Computed values

formula; functional; remark; reaction energy from total electronic energies [eV]; reaction Gibbs energy at 200 °C with all gaseous species at partial pressures of 1 bar [eV]; reaction Gibbs energy at 300 °C with all gaseous species at partial pressures of 1 bar [eV]; reaction Gibbs energy at 400 °C with all gaseous species at partial pressures of 1 bar [eV]
Mo(C₆H₆)₂(g) + 6 N₂H₄(g) → Mo(s) + 12 HCN(g) + 12 H₂(g); rev-vdW-DF2; this method missed its lab check, putting depositions too far uphill; 12.93; -2.21; -4.66; -7.14